Calculated properties

| formula | case | theory | remark | net spin on all the As atoms [electrons] | net spin on all the B atoms [electrons] | net spin on all the Ga atoms [electrons] |
|---|---|---|---|---|---|---|
| ZB gallium(III) arsenide | (B(Ga)–Ga(As)) defect complex, charge +1, spin 1/2, about Cs symmetry | DD-PBE0 on HSE06 geometries | probably depends on the cell's size | 0.43 | 0.00 | 0.57 |